Simulation summary

PET-OMat-S (machine-learned potential) predicts that rhombohedral CdNiTe2 [R-3m] has an elastic constant C44 of 21.29 GPa, a Poisson's ratio (Hill average) of 0.324, a longitudinal speed of sound in a polycrystal of 3.349 km/s, a transverse speed of sound in a polycrystal of 1.708 km/s and an elastic Debye temperature of 199.3 K.
MACE-MPA-0 (machine-learned potential) predicts that tetragonal CeAsO [P4/nmm] has an elastic constant C44 of 54.49 GPa, a Poisson's ratio (Hill average) of 0.220, a longitudinal speed of sound in a polycrystal of 4.830 km/s, a transverse speed of sound in a polycrystal of 2.893 km/s and an elastic Debye temperature of 365.8 K.
PET-OMAD-S (machine-learned potential) predicts that Ta6AlGeC4 [P-6m2] has an elastic constant C44 of 158.5 GPa, a Poisson's ratio (Hill average) of 0.279, a longitudinal speed of sound in a polycrystal of 5.262 km/s, a transverse speed of sound in a polycrystal of 2.912 km/s and an elastic Debye temperature of 410.9 K.
PET-MAD-S 1.6 (machine-learned potential) predicts that tetragonal Hg2ZnTe3 [I-4m2] has an elastic constant C44 of 22.53 GPa, a Poisson's ratio (Hill average) of 0.335, a longitudinal speed of sound in a polycrystal of 2.968 km/s, a transverse speed of sound in a polycrystal of 1.478 km/s and an elastic Debye temperature of 153.9 K.
rev-vdW-DF2 predicts that rhombohedral Pb3ZnSSe3 [R3m] has an elastic constant C44 of -3.96 GPa.
PBEsol predicts that tetragonal WAl [P4/mmm] (on the lattice of TiAl) has an elastic constant C44 of 92.81 GPa.
PBE+D3(BJ) gives tetragonal HgCdSTe [P-4m2] an elastic constant C44 of 8.94 GPa, a Poisson's ratio (Hill average) of 0.402, a longitudinal speed of sound in a polycrystal of 3.070 km/s, a transverse speed of sound in a polycrystal of 1.242 km/s and an elastic Debye temperature of 134.4 K.
r2SCAN+rVV10 predicts that cubic Mg3Cd [Pm-3m] (on the lattice of Mg3Tm) has an elastic constant C44 of 11.49 GPa, a Poisson's ratio (Hill average) of 0.282, a longitudinal speed of sound in a polycrystal of 3.259 km/s, a transverse speed of sound in a polycrystal of 1.795 km/s and an elastic Debye temperature of 202.2 K. Experimentally, unstrained Mg3Cd (P63/mmc) has a Debye temperature of 290 K.
PET-OMat-S (machine-learned potential) predicts that rhombohedral K4CuP2 [R-3m] has an elastic constant C44 of 5.91 GPa, a Poisson's ratio (Hill average) of 0.289, a longitudinal speed of sound in a polycrystal of 3.796 km/s, a transverse speed of sound in a polycrystal of 2.067 km/s and an elastic Debye temperature of 211.9 K.
PET-MAD-S 1.6 (machine-learned potential) predicts that Ti4AlC2Sb [P-6m2] has an elastic constant C44 of 94.03 GPa, a Poisson's ratio (Hill average) of 0.221, a longitudinal speed of sound in a polycrystal of 7.090 km/s, a transverse speed of sound in a polycrystal of 4.243 km/s and an elastic Debye temperature of 575.0 K.
MACE-MPA-0 (machine-learned potential) predicts that ScTi6Nb [P-6m2] has an elastic constant C44 of 31.47 GPa.
MACE-MPA-0 (machine-learned potential) predicts that trigonal NbZrCrN3 [P3m1] has an elastic constant C44 of 135.6 GPa, a highest zone-centre vibration of the computed cell of 491.7 cm⁻¹, a Poisson's ratio (Hill average) of 0.322, a longitudinal speed of sound in a polycrystal of 7.328 km/s, a transverse speed of sound in a polycrystal of 3.755 km/s and an elastic Debye temperature of 572.5 K.